DFT results

crystal	symmetry	case	functional	remark	result
AuPt2S4	P2/m, No. 10	at 300 K	r2SCAN	-	lattice thermal conductivity (κl) along [100] 1.7 W/(m·K); b-axis lattice thermal conductivity 1.5 W/(m·K); lattice part of the thermal conductivity along c 1.3 W/(m·K)
CsNa2Cl3·2H2O	C2/c, No. 15	-	r2SCAN	-	band center of the strongest IR absorption 3456 1/cm; highest infrared intensity among the vibrational modes 1663 km/mol; sum of IR intensities 5698 km/mol; highest polar LO phonon frequency 3585 1/cm
SrAl2H2	P-3m1	-	r2SCAN+SOC	The undoped crystal's own electrons and holes change the coefficient by 10 μV/K or more up to 10²⁰ per cm³ at 300 K, up to 10²⁰ at 600 K and up to 10²⁰ at 900 K, and the second set's often at heavier doping and lower temperature too. Those values, of which some even have their sign reversed, hang on the overlap, and on giving electrons and holes the same relaxation time. r2SCAN can close a real gap. HSE06 gives these bands no gap	intrinsic Seebeck coefficient at 300 K -18 μV K⁻¹; intrinsic Seebeck coefficient at 600 K -28 μV K⁻¹; intrinsic Seebeck coefficient at 900 K -32 μV K⁻¹
Sr2Pd3O8	R-3m	at 600 K	r2SCAN	-	cubic-to-harmonic force ratio in percent at classical thermal displacements 19; four-phonon share of heat-carrying phonon scattering in per cent 6; wave-like tunneling share of κL in percent 5
As2CuYZn	P3m1, No. 156	-	HSE06+SOC	-	Seebeck coefficient at zero doping and 300 K with 1/τ(E) ∝ DOS(E) 576 μV K⁻¹; Seebeck coefficient at zero doping and 600 K with 1/τ(E) ∝ DOS(E) 290 μV K⁻¹; Seebeck coefficient at zero doping and 900 K with 1/τ(E) ∝ DOS(E) 204 μV K⁻¹
YMgScS4	Imma	at 600 K	r2SCAN	-	phonon frequency at 50% of cumulative κ_lat (grain size 100 nm) 62 1/cm; phonon frequency at 90% of cumulative κ_lat (grain size 100 nm) 208 1/cm
CoHfLa2O6	P2_1/c, No. 14	at 600 K	r2SCAN+U	-	median phonon mean free path for heat conduction 21 nm; median heat-carrier speed 2.6 km s⁻¹; median relaxation time of heat-carrying phonons 5.3 ps
ClH2O2Sm	Pnma, No. 62	p-type carriers	r2SCAN+SOC	-	thermopower S with 1e+18 carriers/cm³ at 600 K 700 μV K⁻¹; thermopower S with 1e+19 carriers/cm³ at 600 K 502 μV K⁻¹; thermopower S with 1e+20 carriers/cm³ at 600 K 309 μV K⁻¹; thermopower S with 1e+21 carriers/cm³ at 600 K 142 μV K⁻¹